gaseous RuH(dmbd)(NH2)(CO)2 (dmbd: 2,3-dimethylbutadiene) was studied in ωB97X-V (remark: a species has a lower, rearranged form), where its dipole moment equals 3.31 D.

gaseous MoCl4(OiPr) was studied in PBE0-D3(BJ), where its dipole moment equals 5.16 D, its highest occupied molecular orbital eigenvalue, ε<sub>HOMO</sub> equals -7.25 eV, its calculated HOMO-LUMO separation equals 2.86 eV, its E<sub>ZPE</sub> equals 272.1 kJ mol⁻¹, its S°(298 K) equals 499 J/(mol K) and its wavenumber of the strongest IR-active mode in the harmonic approximation equals 994 cm^-1.

gaseous NiCpCl was studied in ωB97X-D3(BJ), where its dipole moment equals 4.03 D.

Within scalar-relativistic r2SCAN, the K–Ta pair (neutral atoms, isolated) (most stable electronic state found, plus sign indicates excess positive charge on the Ta side) is found to have a dipole moment at a separation of 2.2 Å of -6.22 D, a dipole moment at a separation of 2.4 Å of -6.33 D, a dipole moment at a separation of 2.6 Å of -6.59 D and a dipole moment at a separation of 2.8 Å of -6.96 D.

gaseous TiCl(OH)3 (name: chlorotrihydroxotitanium) was studied in ωB97M-V without VV10//ωB97X-D3(BJ), where its dipole moment equals 3.59 D.

gaseous W(OSiF(OSiH3)2)Cl4 was studied in ωB97X-D3(BJ), where its dipole moment equals 2.25 D.

gaseous SiHI2OCH3 was studied in ωB97X-D3(BJ), where its dipole moment equals 1.32 D.

gaseous Ir(EtCp)(C2H4) (name: (ethylcyclopentadienyl)(ethylene)iridium) was studied in ωB97M-V without VV10//ωB97X-D3(BJ), where its dipole moment equals 1.82 D.

an isolated pair of neutral P and Sb atoms (lowest electronic state found, positive if the Sb end is positive) was studied in scalar-relativistic r2SCAN, where its dipole moment at a separation of 0.25 Å equals 0.29 D, its dipole moment at a separation of 0.3 Å equals -1.65 D, its dipole moment at a separation of 0.35 Å equals -2.12 D, its dipole moment at a separation of 0.45 Å equals -2.45 D, its dipole moment at a separation of 0.5 Å equals -1.67 D and its dipole moment at a separation of 0.6 Å equals 0.00 D.

gaseous ZnMe(acac) (acac: acetylacetonato) was studied in PBE0-D3(BJ), where its dipole moment equals 3.01 D, its highest occupied molecular orbital eigenvalue, ε<sub>HOMO</sub> equals -6.94 eV, its calculated HOMO-LUMO separation equals 5.56 eV, its E<sub>ZPE</sub> equals 388.9 kJ mol⁻¹, its S°(298 K) equals 451 J/(mol K) and its wavenumber of the strongest IR-active mode in the harmonic approximation equals 1654 cm^-1.

gaseous In(SiH3) (name: (silyl)indium) was studied in ωB97M-V without VV10//ωB97X-D3(BJ), where its dipole moment equals 1.85 D.

gaseous AlC9H21S3, the monomer of Al2(C3H7S)6 (C3H7S has SMILES CC(C)[S-]) (from the crystal with space group P-1, 1 formula unit per primitive cell, an ordered model of a disordered crystal) was studied in rev-vdW-DF2, where its dipole moment equals 0.02 D.

Within scalar-relativistic r2SCAN, the K–Sb pair (neutral atoms, isolated) (most stable electronic state found, plus sign indicates excess positive charge on the Sb side) is found to have a dipole moment at a separation of 0.25 Å of 2.64 D, a dipole moment at a separation of 0.3 Å of 4.45 D, a dipole moment at a separation of 0.35 Å of 2.36 D, a dipole moment at a separation of 0.4 Å of -3.45 D, a dipole moment at a separation of 0.45 Å of -3.66 D and a dipole moment at a separation of 0.5 Å of -3.58 D.

the In–Ba pair (neutral atoms, isolated) (most stable electronic state found, plus sign indicates excess positive charge on the Ba side) was studied in scalar-relativistic r2SCAN, where its dipole moment at a separation of 0.35 Å equals 0.49 D, its dipole moment at a separation of 0.4 Å equals 3.90 D, its dipole moment at a separation of 0.45 Å equals 0.96 D, its dipole moment at a separation of 0.5 Å equals 0.20 D, its dipole moment at a separation of 0.6 Å equals 0.03 D and its dipole moment at a separation of 0.7 Å equals 1.39 D.

the Ga–Hg pair (neutral atoms, isolated) (most stable electronic state found, plus sign indicates excess positive charge on the Hg side) was studied in scalar-relativistic r2SCAN, where its dipole moment at a separation of 0.35 Å equals 0.29 D, its dipole moment at a separation of 0.4 Å equals -2.37 D, its dipole moment at a separation of 0.45 Å equals -4.05 D, its dipole moment at a separation of 0.5 Å equals -4.71 D, its dipole moment at a separation of 0.6 Å equals -3.43 D and its dipole moment at a separation of 0.7 Å equals -2.58 D.

Within ωB97M-V without VV10//ωB97X-D3(BJ), gaseous Mo(CO)3(PMe3) (name: tricarbonyl(trimethylphosphine)molybdenum) is found to have a dipole moment of 7.34 D.

Within scalar-relativistic r2SCAN, the Li–Na pair (neutral atoms, isolated) (most stable electronic state found, plus sign indicates excess positive charge on the Na side) is found to have a dipole moment at a separation of 0.05 Å of 0.06 D, a dipole moment at a separation of 0.07 Å of 0.28 D, a dipole moment at a separation of 0.1 Å of -1.78 D, a dipole moment at a separation of 0.125 Å of -2.37 D, a dipole moment at a separation of 0.15 Å of -2.86 D and a dipole moment at a separation of 0.2 Å of -0.44 D.

Within PBE0-D3(BJ), gaseous Mo(OEt)5 is found to have a dipole moment of 1.31 D, a highest occupied molecular orbital eigenvalue, ε<sub>HOMO</sub> of -5.50 eV, a calculated HOMO-LUMO separation of 3.50 eV, an E<sub>ZPE</sub> of 925.9 kJ mol⁻¹, a S°(298 K) of 672 J/(mol K) and a wavenumber of the strongest IR-active mode in the harmonic approximation of 1092 cm^-1.

Within PBE0-D3(BJ), gaseous MoO2Cl2 is found to have an electric dipole moment of 1.17 D, an orbital energy of the HOMO, ε<sub>HOMO</sub> of -9.98 eV, a calculated HOMO/LUMO gap, ΔE(H-L) of 6.18 eV, a ZPVE of 24.6 kJ mol⁻¹ and a S°(298 K) of 338 J/(mol K).

Within PBE0-D3(BJ), gaseous Mg(EtCp)2 is found to have a dipole moment of 0.65 D, a highest occupied molecular orbital eigenvalue, ε<sub>HOMO</sub> of -6.04 eV, a calculated HOMO-LUMO separation of 5.79 eV, an E<sub>ZPE</sub> of 735.8 kJ mol⁻¹, a S°(298 K) of 509 J/(mol K) and a wavenumber of the strongest IR-active mode in the harmonic approximation of 776 cm^-1.

Within PBE0-D3(BJ), gaseous Si(NMe2)3(O2CH) is found to have a dipole moment of 2.10 D, a highest occupied molecular orbital eigenvalue, ε<sub>HOMO</sub> of -6.37 eV, a calculated HOMO-LUMO separation of 6.11 eV, an E<sub>ZPE</sub> of 719.9 kJ mol⁻¹, a S°(298 K) of 562 J/(mol K) and a wavenumber of the strongest IR-active mode in the harmonic approximation of 1274 cm^-1.

Within PBE0-D3(BJ), gaseous Mo(CF3)F5 is found to have a dipole moment of 0.09 D, a highest occupied molecular orbital eigenvalue, ε<sub>HOMO</sub> of -9.77 eV, a calculated HOMO-LUMO separation of 4.52 eV, an E<sub>ZPE</sub> of 71.0 kJ mol⁻¹, a S°(298 K) of 427 J/(mol K) and a wavenumber of the strongest IR-active mode in the harmonic approximation of 1106 cm^-1.

gaseous AlBrCl2 was studied in ωB97X-D3(BJ), where its dipole moment equals 0.16 D.

Within rev-vdW-DF2, gaseous Ho(C5H5)3 (from the crystal with space group P21/c, 8 formula units per primitive cell) is found to have a dipole moment of 0.03 D and a Ho-C bond length (avg.) of 2.668 Å.

the Mn–Re pair (neutral atoms, isolated) (most stable electronic state found, plus sign indicates excess positive charge on the Re side) was studied in scalar-relativistic r2SCAN, where its dipole moment at a separation of 0.3 Å equals -0.13 D, its dipole moment at a separation of 0.35 Å equals 0.95 D, its dipole moment at a separation of 0.4 Å equals -2.37 D, its dipole moment at a separation of 0.45 Å equals 0.26 D, its dipole moment at a separation of 0.5 Å equals -1.19 D and its dipole moment at a separation of 0.6 Å equals 0.05 D.

the Ar–Y pair (neutral atoms, isolated) (most stable electronic state found, plus sign indicates excess positive charge on the Y side) was studied in scalar-relativistic r2SCAN, where its dipole moment at a separation of 1.2 Å equals -0.28 D, its dipole moment at a separation of 1.3 Å equals -0.26 D, its dipole moment at a separation of 1.4 Å equals 0.15 D, its dipole moment at a separation of 1.5 Å equals 0.19 D, its dipole moment at a separation of 1.6 Å equals -0.03 D and its dipole moment at a separation of 1.8 Å equals -0.96 D.

gaseous [AlMe2(vinyl)]2 was studied in PBE0-D3(BJ), where its dipole moment equals 0.26 D, its highest occupied molecular orbital eigenvalue, ε<sub>HOMO</sub> equals -7.38 eV, its calculated HOMO-LUMO separation equals 6.04 eV, its E<sub>ZPE</sub> equals 599.9 kJ mol⁻¹, its S°(298 K) equals 542 J/(mol K) and its wavenumber of the strongest IR-active mode in the harmonic approximation equals 712 cm^-1.

Within rev-vdW-DF2, gaseous Ga3(NMe2)3H6 (from the crystal with space group P21/c, 4 formula units per primitive cell) is found to have a dipole moment of 2.81 D, a lowest ω<sub>harm</sub> of 58 cm^-1 and a Ga-N bond length (avg.) of 2.028 Å.

Within PBE0-D3(BJ), gaseous WHF5 is found to have a dipole moment of 0.64 D, a highest occupied molecular orbital eigenvalue, ε<sub>HOMO</sub> of -10.31 eV, a calculated HOMO-LUMO separation of 6.16 eV, an E<sub>ZPE</sub> of 54.7 kJ mol⁻¹, a S°(298 K) of 357 J/(mol K) and a wavenumber of the strongest IR-active mode in the harmonic approximation of 705 cm^-1.

Within PBE0-D3(BJ), gaseous Zr(NMe2)4(OH2) is found to have a dipole moment of 1.40 D, a highest occupied molecular orbital eigenvalue, ε<sub>HOMO</sub> of -5.54 eV, a calculated HOMO-LUMO separation of 5.11 eV, an E<sub>ZPE</sub> of 917.2 kJ mol⁻¹, a S°(298 K) of 672 J/(mol K) and a wavenumber of the strongest IR-active mode in the harmonic approximation of 2956 cm^-1.

Within scalar-relativistic r2SCAN, an isolated pair of neutral Li and B atoms (lowest electronic state found, positive if the B end is positive) is found to have a dipole moment at a separation of 0.05 Å of -0.05 D, a dipole moment at a separation of 0.07 Å of -0.11 D, a dipole moment at a separation of 0.1 Å of -0.23 D, a dipole moment at a separation of 0.125 Å of -0.36 D, a dipole moment at a separation of 0.15 Å of -0.50 D and a dipole moment at a separation of 0.2 Å of -0.78 D.

Within rev-vdW-DF2, gaseous Ga(C3H9As)Cl3 (C3H9As has SMILES C[As](C)C) (from the crystal with space group P21/m, 2 formula units per primitive cell) is found to have a dipole moment of 8.12 D, a lowest ω<sub>harm</sub> of 17 cm^-1, a Ga-Cl bond length (avg.) of 2.175 Å and a Ga-As bond length (avg.) of 2.495 Å.